First-principles data

Formula	System	Method	on-site force constant of Cl along the softest direction [eV/Å²]	on-site force constant of Cl along the intermediate principal axis [eV/Å²]	Cl self-force constant along the stiffest principal axis [eV/Å²]
zinc-blende BN	Cl_{N} defect, charge-neutral	r²SCAN	25.0	29.6	30.7